DFT results

Formula  Symmetry  Case  Functional  Remark  Result
Mo2CrTiN4 (molybdenum chromium titanium nitride)  P-3m1, #164  -  HSE06  -  K_0 335 GPa
InAlSb2 (indium aluminum antimonide)  P-4m2, #115  at 2 gigapascals  r²SCAN  -  a-axis length 4.443 Å; unit cell dimension c 6.290 Å; calculated density 5.153 g cm⁻³; average nearest-neighbor distance 2.692 Å; average nearest-neighbor distance at the 4-coordinate Sb site 2.723 Å
Cd3PbS2Te2  R3m, #160  -  r2SCAN+rVV10  -  electron effective mass m* 0.20 m_e
Ti3Pt2NiSi3 (titanium platinum nickel silicide)  P3m1, #156  -1% uniaxial deformation along [11-20]  B3PW91  -  calculated minimum direct band gap 2.224 eV
SrPdPO6  P312, #149  -  r²SCAN  -  enthalpy of formation -1.75 eV/atom
BaSrScRuO6  F-43m, #216  -  AM05  not the ground state; doubtful: it includes the strain energy of another functional's geometry  enthalpy of formation -2.67 eV/atom
CaPdAs (calcium palladium arsenide)  P-6m2, #187  -  GGA-PBEsol  -  calculated electronic band gap 0.00 eV
Ac2SeTeBr2  P-3m1  -  HSE06  doubtful: the cell is unstable against strain in DFT  C11 57.26 GPa; C12 99.53 GPa; C13 21.84 GPa; C33 58.84 GPa; C44 14.18 GPa